First-principles data

Task: estimate the DD-PBE0 on HSE06 geometries result for Sc on Si's site in alpha-quartz SiO2 (P3221) (charge 0, spin 1/2, about C1 symmetry, nucleus: Sc with 4 O at 1.89 to 2.11 Å, part of the defect, 2.11 Å from the atom with the most spin) (remark: transition-metal guests' couplings missed their lab check; HSE06, which gave the structure, may spread the hole too far).
Answer: isotropic ⁴⁵Sc hyperfine coupling a -22.2 MHz and axial ⁴⁵Sc hyperfine coupling b (A∥ = a + 2b) -0.36 MHz

Task: estimate the r2SCAN on HSE06 geometries result for substitutional Sc in silicon (charge 0, spin 1/2, about Cs symmetry, nucleus: Sc with 4 Si at 2.61 to 2.67 Å, part of the defect, 2.67 Å from the atom with the most spin) (remark: transition-metal guests' couplings missed their lab check; sensitive to the k-mesh; rough, as it's sensitive to the k-mesh).
Answer: isotropic ⁴⁵Sc hyperfine coupling a 69.2 MHz and axial ⁴⁵Sc hyperfine coupling b (A∥ = a + 2b) 20.9 MHz